Computed values

crystal, space group, functional, result
GeMoO4, "I41md, No. 109", r²SCAN, "phonon mean free path at which the normalized cumulative κ_L reaches 0.5 (BTE with r2SCAN, T = 300 K) 57.4 nm; τ_4ph⁻¹/τ_tot⁻¹ for heat-carrying modes (r2SCAN-BTE, T = 300 K) 2.8 %"
InGa7Bi8, "F-43m, No. 216", r2SCAN+rVV10, "phonon mean free path at which the normalized cumulative κ_L reaches 0.5 (BTE with r2SCAN, T = 300 K) 254.8 nm; τ_4ph⁻¹/τ_tot⁻¹ for heat-carrying modes (r2SCAN-BTE, T = 300 K) 44.3 %; increase in lattice thermal conductivity on isotopic purification at 300 K (dispersion-corrected r2SCAN) 0.36 %"
monoclinic MnSb2S4, "C2/m, No. 12", r2SCAN+rVV10, "phonon mean free path at which the normalized cumulative κ_L reaches 0.5 (BTE with r2SCAN, T = 300 K) 16.9 nm; τ_4ph⁻¹/τ_tot⁻¹ for heat-carrying modes (r2SCAN-BTE, T = 300 K) 8.0 %"
BaMnTeO6, "P312, No. 149", r²SCAN, "phonon mean free path at which the normalized cumulative κ_L reaches 0.5 (BTE with r2SCAN, T = 300 K) 28.4 nm; τ_4ph⁻¹/τ_tot⁻¹ for heat-carrying modes (r2SCAN-BTE, T = 300 K) 6.1 %"
ScInS3, "Cmc21, No. 36", r2SCAN+rVV10, "phonon mean free path at which the normalized cumulative κ_L reaches 0.5 (BTE with r2SCAN, T = 300 K) 56.5 nm; τ_4ph⁻¹/τ_tot⁻¹ for heat-carrying modes (r2SCAN-BTE, T = 300 K) 12.4 %"
K2MnSe2, "Ibam, No. 72", r²SCAN, "phonon mean free path at which the normalized cumulative κ_L reaches 0.5 (BTE with r2SCAN, T = 300 K) 15.4 nm; τ_4ph⁻¹/τ_tot⁻¹ for heat-carrying modes (r2SCAN-BTE, T = 300 K) 12.0 %"
In2Zr3Te6, "C2/m, No. 12", r²SCAN, "phonon mean free path at which the normalized cumulative κ_L reaches 0.5 (BTE with r2SCAN, T = 300 K) 6.2 nm; τ_4ph⁻¹/τ_tot⁻¹ for heat-carrying modes (r2SCAN-BTE, T = 300 K) 15.1 %"
MgPdTe, F-43m, r2SCAN+rVV10, "phonon mean free path at which the normalized cumulative κ_L reaches 0.5 (BTE with r2SCAN, T = 300 K) 35.3 nm; τ_4ph⁻¹/τ_tot⁻¹ for heat-carrying modes (r2SCAN-BTE, T = 300 K) 14.3 %"
Ge5Te6, "R-3m, No. 166", r2SCAN+rVV10, "phonon mean free path at which the normalized cumulative κ_L reaches 0.5 (BTE with r2SCAN, T = 300 K) 10.3 nm; τ_4ph⁻¹/τ_tot⁻¹ for heat-carrying modes (r2SCAN-BTE, T = 300 K) 12.3 %"
LaSiH, "Cmcm, No. 63", r²SCAN, "phonon mean free path at which the normalized cumulative κ_L reaches 0.5 (BTE with r2SCAN, T = 300 K) 79.8 nm; τ_4ph⁻¹/τ_tot⁻¹ for heat-carrying modes (r2SCAN-BTE, T = 300 K) 5.2 %"
BiSb3Te6, "R3m, No. 160", r2SCAN+rVV10, "phonon mean free path at which the normalized cumulative κ_L reaches 0.5 (BTE with r2SCAN, T = 300 K) 15.1 nm; mean κ_lat at 300 K with no phonon–isotope scattering (r2SCAN phonon BTE) 1.26 W/(m K); τ_4ph⁻¹/τ_tot⁻¹ for heat-carrying modes (r2SCAN-BTE, T = 300 K) 8.0 %"
CaFeF5, "P21/c, No. 14", r²SCAN, "phonon mean free path at which the normalized cumulative κ_L reaches 0.5 (BTE with r2SCAN, T = 300 K) 7.0 nm; τ_4ph⁻¹/τ_tot⁻¹ for heat-carrying modes (r2SCAN-BTE, T = 300 K) 24.5 %"